Calculated properties

a vacancy on the Ga site near the interface of Si₃N₄ on both polar surfaces of Al₀.₂₅Ga₀.₇₅N (depth 3.9 Å in Al₀.₂₅Ga₀.₇₅N, interface 2 = N-polar (0001̄) Al₀.₂₅Ga₀.₇₅N meeting Si₃N₄, 4 N nearest neighbours) was studied in HSE06 (remark: one site in one model; a nearby site is lower; a lower state of another sort isn't counted; the defect moves or rebonds away from this site; this method missed its lab check), where its thermodynamic charge-state transition energy (-1/-2) from the valence band top of Al₀.₂₅Ga₀.₇₅N equals 1.91 eV, its EC − Et (-1/-2, Al₀.₂₅Ga₀.₇₅N) equals 1.81 eV, its -1/-2 trap level above the valence band edge of amorphous Si₃N₄ equals 1.48 eV and its (-1/-2) charge transition level below the CBM of amorphous Si₃N₄ equals 2.97 eV. Within r2SCAN, a vacancy on the Ga site near the interface of SiO₂ on both polar surfaces of Al₀.₂₅Ga₀.₇₅N (interface 1 (SiO₂ against metal-polar (0001) Al₀.₂₅Ga₀.₇₅N), 5.8 Å into Al₀.₂₅Ga₀.₇₅N, bonded to 4 N) (remark: one site in one model; a broken-symmetry spin state; the same calculation in HSE06 missed its lab check) is found to have a thermodynamic charge-state transition energy (0/-1) from the valence band top of Al₀.₂₅Ga₀.₇₅N of 0.55 eV. Within HSE06, a •N≡Al3 dangling bond with an added F, near the interface of Al₂O₃ on Al₀.₂₅Ga₀.₇₅N(0001) (1.3 Å from the Al₂O₃/N-face Al₀.₂₅Ga₀.₇₅N(0001̄) interface (interface 2), on the Al₀.₂₅Ga₀.₇₅N side) (remark: one site in one model; a lower structure may be missing; the passivant doesn't stay bonded at the defect; the defect moves or rebonds away from this site; this method missed its lab check) is found to have a thermodynamic charge-state transition energy (0/-1) from the valence band top of Al₀.₂₅Ga₀.₇₅N of 1.45 eV and a thermodynamic charge-state transition energy (-1/-2) from the valence band top of Al₀.₂₅Ga₀.₇₅N of 1.97 eV.